At the r2SCAN+rVV10 level, an unsupported (010) nanosheet comprising 6 cationic layers of orthorhombic Pca21-ZrO2 (polar axis c, 2×1 cell, bare surfaces, 1 Ge substituting for Zr per 54 Å² cell, dopants in the second cation layer) (remark: not checked against measurements) shows a mean Ge ECoN of 5.9, a ⟨d_bond⟩ of Ge of 1.910 Å, an average Bader effective charge of Ge of 2.52 e and an average change in bond vectors far from the dopants of 0.02 Å.